DFT results

With r2SCAN meta-GGA, we obtain for monoclinic Fe6CoRu2Rh2Ga (P2/m, No. 10) a site magnetic moment (max.) of 3.22 Bohr magnetons, a saturation magnetic polarisation J_s of 1.77 T, a magnitude of the spin polarization at the Fermi level of 38 % and an energy by which FM order is favored over the best competing order of 65.6 meV per magnetic atom.
With r2SCAN+rVV10, we obtain for Bi2CrSbS6 (R-3m) (remark: the magnetic order is undecided) a site magnetic moment (max.) of 2.91 Bohr magnetons, a saturation magnetic polarisation J_s of 0.15 T, a magnitude of the spin polarization at the Fermi level of 40 % and an energy by which FM order is favored over the best competing order of 1 meV per magnetic atom.
With r2SCAN meta-GGA, we obtain for TaMnAl (Cmcm) a site magnetic moment (max.) of 3.04 Bohr magnetons, a saturation magnetic polarisation J_s of 0.00 T, a magnitude of the spin polarization at the Fermi level of 0.00 % and an energy by which FM order is favored over the best competing order of -221 meV per magnetic atom.
Calculations on orthorhombic Gd3Ni2Pb (Pnma, No. 62) with r2SCAN meta-GGA yield a site magnetic moment (max.) of 7.17 Bohr magnetons, a saturation magnetic polarisation J_s of 1.80 T, a magnitude of the spin polarization at the Fermi level of 19 % and an energy by which FM order is favored over the best competing order of 7 meV per magnetic atom.
With r2SCAN+U, we obtain for Sr2CoGaO5 (P1) a site magnetic moment (max.) of 2.82 Bohr magnetons.
With r2SCAN meta-GGA, we obtain for cubic Fe4Ru7PdSn4 (P-43m, No. 215) a site magnetic moment (max.) of 3.38 Bohr magnetons, a saturation magnetic polarisation J_s of 0.89 T, a magnitude of the spin polarization at the Fermi level of 33 % and an energy by which FM order is favored over the best competing order of 199 meV per magnetic atom.
With r2SCAN+U, we obtain for orthorhombic Ni3ZrO5 (Cmcm, No. 63) a site magnetic moment (max.) of 1.67 Bohr magnetons, a saturation magnetic polarisation J_s of 0.00 T and an energy by which FM order is favored over the best competing order of -65 meV per magnetic atom.
With r2SCAN meta-GGA, we obtain for Ba2HfIrO6 (R-3m) (remark: the magnetic order is undecided) a site magnetic moment (max.) of 0.14 Bohr magnetons, a saturation magnetic polarisation J_s of 0.03 T, a magnitude of the spin polarization at the Fermi level of 60 % and an energy by which FM order is favored over the best competing order of 3 meV per magnetic atom.